Calculations on K2Pd3US6 (space group Fmmm, no. 69) with r2SCAN meta-GGA yield a U-projected spin moment magnitude from a calculation with spin-orbit coupling of 1.66 μ_B and a total spin moment M_spin with spin–orbit coupling (SOC) of 1.89 μB per formula unit.
With r2SCAN meta-GGA, we obtain for Bi3IrO7 (space group Cmcm, no. 63) an Ir-projected spin moment magnitude from a calculation with spin-orbit coupling of 0.23 μ_B and a total spin moment M_spin with spin–orbit coupling (SOC) of 0.64 μB per formula unit.
Calculations on Rb2KHg3F12 (space group P-1, no. 2) with r2SCAN meta-GGA yield a Hg-projected spin moment magnitude from a calculation with spin-orbit coupling of 0.32 μ_B, a F-projected spin moment magnitude from a calculation with spin-orbit coupling of 0.16 μ_B and a total spin moment M_spin with spin–orbit coupling (SOC) of 0.97 μB per formula unit.
With r2SCAN+U, we obtain for CuIr2O6 (space group P321, no. 150) an Ir-projected spin moment magnitude from a calculation with spin-orbit coupling of 0.25 μ_B.
With r2SCAN meta-GGA, we obtain for iridium(IV) fluoride (space group Fdd2, no. 43) an Ir-projected spin moment magnitude from a calculation with spin-orbit coupling of 0.33 μ_B and a total spin moment M_spin with spin–orbit coupling (SOC) of 0.73 μB per formula unit.
Calculations on Rb6PuO6 (space group R-3, no. 148) with r2SCAN meta-GGA yield a Pu-projected spin moment magnitude from a calculation with spin-orbit coupling of 0.00 μ_B and a total spin moment M_spin with spin–orbit coupling (SOC) of 0.00 μB per formula unit.
With r2SCAN+rVV10, we obtain for Rb2IrBrCl5 (space group I4mm) an Ir-projected spin moment magnitude from a calculation with spin-orbit coupling of 0.16 μ_B and a total spin moment M_spin with spin–orbit coupling (SOC) of 0.32 μB per formula unit.
Calculations on LiAg2IrCl8 (space group P2/m, no. 10) with r2SCAN+rVV10 yield an Ag-projected spin moment magnitude from a calculation with spin-orbit coupling of 0.21 μ_B and an Ir-projected spin moment magnitude from a calculation with spin-orbit coupling of 0.17 μ_B.
Calculations on SrY2IrO6 (space group P21/c) with r2SCAN meta-GGA yield an Ir-projected spin moment magnitude from a calculation with spin-orbit coupling of 0.11 μ_B.
With r2SCAN+rVV10, we obtain for Li2CaIrCl8 (space group P-1, no. 2) an Ir-projected spin moment magnitude from a calculation with spin-orbit coupling of 0.26 μ_B.
With r2SCAN+rVV10, we obtain for K2AgPu2S6 (space group C2/m, no. 12) an Ag-projected spin moment magnitude from a calculation with spin-orbit coupling of 0.20 μ_B.
Calculations on Ca3CuIrO6 (space group C2/c, no. 15) with r2SCAN meta-GGA yield an Ir-projected spin moment magnitude from a calculation with spin-orbit coupling of 0.25 μ_B and a total spin moment M_spin with spin–orbit coupling (SOC) of 0.42 μB per formula unit.
With r2SCAN+U+rVV10, we obtain for Cs2Hg2NiBr8 (space group C2/m) a Ni-projected spin moment magnitude from a calculation with spin-orbit coupling of 1.65 μ_B.
Calculations on Hg2ReBr8 (space group C2/m, no. 12) with r2SCAN+rVV10 yield a Re-projected spin moment magnitude from a calculation with spin-orbit coupling of 1.83 μ_B.
With r2SCAN meta-GGA, we obtain for Cs3IrF7 (space group P4/mbm, no. 127) an Ir-projected spin moment magnitude from a calculation with spin-orbit coupling of 0.10 μ_B and a total spin moment M_spin with spin–orbit coupling (SOC) of 0.21 μB per formula unit.
Calculations on Sr2ZrIrO6 (space group I4/m, no. 87) with r2SCAN meta-GGA yield an Ir-projected spin moment magnitude from a calculation with spin-orbit coupling of 0.03 μ_B and a total spin moment M_spin with spin–orbit coupling (SOC) of 0.07 μB per formula unit.
Calculations on CaNiOTe (space group P21/m, no. 11) with r2SCAN meta-GGA yield a Ni-projected spin moment magnitude from a calculation with spin-orbit coupling of 1.20 μ_B.
Calculations on Li2UBr6 (space group P-31c) with r2SCAN+rVV10 yield a U-projected spin moment magnitude from a calculation with spin-orbit coupling of 1.84 μ_B and a total spin moment M_spin with spin–orbit coupling (SOC) of 1.90 μB per formula unit.
With r2SCAN meta-GGA, we obtain for MgZn2IrO6 (space group R3, no. 146) an Ir-projected spin moment magnitude from a calculation with spin-orbit coupling of 0.98 μ_B.
With r2SCAN meta-GGA, we obtain for Sr2TiIrO6 (space group Fm-3m) an Ir-projected spin moment magnitude from a calculation with spin-orbit coupling of 0.05 μ_B and a total spin moment M_spin with spin–orbit coupling (SOC) of 0.10 μB per formula unit.
Calculations on V4MnIr5 (space group P4/mmm, no. 123) with r2SCAN meta-GGA yield a Mn-projected spin moment magnitude from a calculation with spin-orbit coupling of 3.79 μ_B and a total spin moment M_spin with spin–orbit coupling (SOC) of 2.97 μB per formula unit.
Calculations on Ba2YbTaO6 (space group R-3) with r2SCAN meta-GGA yield an Yb-projected spin moment magnitude from a calculation with spin-orbit coupling of 0.86 μ_B and a total spin moment M_spin with spin–orbit coupling (SOC) of 0.91 μB per formula unit.
With r2SCAN meta-GGA, we obtain for CoFeTe4 (space group P21/c, no. 14) a Co-projected spin moment magnitude from a calculation with spin-orbit coupling of 1.10 μ_B, a Fe-projected spin moment magnitude from a calculation with spin-orbit coupling of 2.33 μ_B and a total spin moment M_spin with spin–orbit coupling (SOC) of 2.99 μB per formula unit.
Calculations on CaLa2IrO6 (space group P21/c, no. 14) with r2SCAN meta-GGA yield an Ir-projected spin moment magnitude from a calculation with spin-orbit coupling of 0.10 μ_B and a total spin moment M_spin with spin–orbit coupling (SOC) of 0.16 μB per formula unit.